DFT results

| compound | space group | functional | remark | result |
|---|---|---|---|---|
| orthorhombic Ho4Ga3Ge | Pmm2 | r2SCAN meta-GGA | - | V/N 22.9 Å³ per atom |
| (10-1) triclinic Bi4MgO8 surface | P-1 | r2SCAN meta-GGA | - | surface formation energy 0.18 J/m2 |
| monoclinic Sc2AlN | C2/c | r2SCAN meta-GGA | - | magnetic moment per atom 0.00 Bohr magnetons per atom |
| K2HgSnTe4 | I-42m | r²SCAN+rVV10 | - | density ρ 5.58 g/cm3; energy relative to the most stable decomposition products -24 meV/atom; crystal binding energy relative to isolated atoms 2.70 eV atom⁻¹ |
| orthorhombic MnFe6Co5 | Cmmm | r2SCAN meta-GGA | - | largest atom-resolved magnetic moment 3.08 μ_B; saturation magnetic polarisation Js 2.47 T; Fermi-level spin polarization magnitude 45 %; energy advantage of parallel spin alignment over the best alternative arrangement 58 meV per magnetic atom |
| monoclinic Al4GeO8 | C2/m | r²SCAN (on a learned potential's structures, which DFT didn't relax again where its forces were small, with any size correction from that potential's own relaxations) | - | lowest energy barrier for long-range migration of interstitial H 0.857 eV |
| (111) pyrochlore Lu2V2O7 surface | - | r²SCAN+U+rVV10 | may be polar | surface formation energy 1.27 J/m2 |
| cubic Sc3Ni6Ge2 | Im-3m | r2SCAN meta-GGA | - | V/N 14.0 Å³ per atom |